* orthorhombic FeP₂(010) deposited on TiSi2-type RuAl₂(111), lattice match 3: r²SCAN+rVV10 with HSE06 band edges valence offset (film less substrate) -1.43 eV, conduction offset (film less substrate) -0.408 eV
* amorphous Si0.7Er0.3O1.59N0.18 on GaN: r²SCAN with hybrid band edges (remark: a learned potential made the glass; this method failed a lab check: barrier for electrons; 4f levels left out) electron barrier 3.02 eV
* AlGaAs (Al fraction 0.625)/In₀.₀₆₂₅Al₀.₁₈₇₅Ga₀.₇₅As₀.₃₇₅P₀.₆₂₅ heterostructure on GaAs(001): HSE06+SOC electron barrier from the first layer into the second -0.0727 eV, hole barrier from the first layer into the second -0.0428 eV, theoretical first layer's gap 1.95 eV, theoretical second layer's gap 1.84 eV
* F-43m InSb(110) on R-3c Al2O3(01-12), fit 2: r²SCAN+rVV10 work of separation 0.565 J/m², shortest distance across 2.37 Å, interface dipole 0.287 eV